We ran HSE12s on the (010) surface of ZrIrGa2 in Cmcm (9.7 Å film) (remark: doubtful: it includes the strain energy of another functional's geometry) and found that its surface energy is 1.8 J/m².
We ran PET-OMat-S (machine-learned potential) on the (100) surface plane of CrP₂ in C2/m (14.1 Å slab) and found that its surface energy is 1.3 J/m².
We ran LDA on the (110) surface plane of Ag₇Al₃ in Pmm2 (4.7 Å slab) (remark: doubtful: it includes the strain energy of another functional's geometry) and found that its surface energy is 1.2 J/m².
We ran GGA-PBEsol on the (100) surface plane of EuCrO₄ in I4₁/amd (3.6 Å slab) and found that its surface energy is 0.5 J/m².